DFT results

Within DFT (r2SCAN), Ca3Al2As4 (C2/c) is found to have an average Bader volume of Ca of 14.7 Å^3, an average Bader volume of Al of 7.3 Å^3 and an average Bader volume of As of 39.8 Å^3.

CaSnP4O12 (C2/c) was studied in DFT (r2SCAN), where its electric field gradient Vzz at Ca equals 1.22 ×10²¹ V/m², its quadrupole asymmetry parameter for calcium equals 0.86, its Ca NQCC (absolute value) equals 1.20 MHz, its highest Ca NQR frequency equals 0.238 MHz, its electric field gradient Vzz at Sn equals -1.76 ×10²¹ V/m² and its quadrupole asymmetry parameter for tin equals 0.90.

AlRhY (Pnma, No. 62) was studied in DFT (r2SCAN), where its unscreened Drude plasma energy equals 2.89 eV, its smallest principal Drude plasma energy ħω_p equals 1.94 eV, its lowest plasmon frequency equals 14.44 eV, its quasi-static Q_LSPR (−ε1/ε2) at 633 nm equals 0.08, its opaque-surface solar absorptance α_sol equals 41 % and its fraction of daylight transmitted by a 10-nm-thick film equals 26 %.

Within GW (G₀W₀@r²SCAN), Nb2MgS4 (Pnnm, No. 58) is found to have a computed band gap of 0.97 eV.

Within r²SCAN+rVV10, Hg3TeS2F6 (P-3m1, No. 164) is found to have an occupation n_3p per S atom of 4.7, a mean energy of the filled sulfur 3p states measured from the valence band edge of -3.44 eV, an occupation n_2p per F atom of 5.7 and a mean energy of the filled fluorine 2p states measured from the valence band edge of -4.06 eV.

Within DFT (r2SCAN), Al6Ag3Ni (Pnnm, No. 58) is found to have a formation energy of -0.11 eV/atom.

Within DFT (r2SCAN), Ti6AuAl5 (P2/m) is found to have an elastic tensor component C44 of 59.4 GPa, an elastic tensor component C55 of 79.3 GPa, an elastic tensor component C66 of 87.8 GPa, an elastic tensor component C15 of 18.9 GPa, an elastic tensor component C25 of -15.5 GPa and an elastic tensor component C35 of -7.0 GPa.

Within DFT (r2SCAN), Ga8Ag2Pt (C2/m, No. 12) is found to have an ε1 at 633 nm of -15 and a dielectric loss factor ε″ at 633 nm wavelength of 37.